Computed values

YIr2B2C [I4/mmm] was studied in r2SCAN meta-GGA, where its magnetic moment equals 0.00 μB per atom.
Within HSE06 hybrid DFT, Th2Se3S [P21/m] is found to have a calculated band gap of 1.16 eV.
NaVO2 [I41/a] was studied in r²SCAN+U, where its spin polarisation of a current along its best direction equals 0.0 %, its largest altermagnetic splitting equals 0.00 eV, its mean altermagnetic splitting equals 0.000 eV and its lead of the best altermagnetic order over the best other equals -1.3 meV per magnetic atom.
Within r2SCAN meta-GGA, Eu2Pt2In [C2/c] is found to have a density of 11.28 g/cm³, an energy above competing phases of -5 meV/atom, a cohesive energy of 4.63 eV/atom and a states at Fermi level of 0.64 per eV per atom.
Within r²SCAN+rVV10, Tl2Mg(CO3)2 [R-3] is found to have a magnetic moment of 0.00 μB per atom.
LiMoO2 [Fd-3m] was studied in r²SCAN+U, where its volume equals 10.2 Å³ per atom.
Within r2SCAN meta-GGA, Li7Zn5Sc3S13 [P3m1] is found to have a magnetic moment of 0.00 μB per atom.
Hg4AsI5 [Cmce] was studied in HSE06 hybrid DFT, where its calculated least direct gap equals 1.83 eV.
YSiB2 [Pbam] was studied in r2SCAN meta-GGA, where its density equals 4.05 g/cm³, its cohesive energy equals 5.74 eV/atom and its states at Fermi level equals 0.237 per eV per atom.
LiPO3 [C2221] was studied in r²SCAN0, where its calculated least direct gap equals 9.19 eV, its density equals 2.43 g/cm³ and its energy above competing phases equals 35 meV/atom. As measured, LiPO3 (phase not stated) has a density of 2.461 g/cm³.
Within r2SCAN meta-GGA, GeSiC2 [I-42d] is found to have a magnetic moment of 0.00 μB per atom.
Within r2SCAN meta-GGA, Lu3Co4Al5 [Pm] is found to have a magnetic moment of 0.01 μB per atom.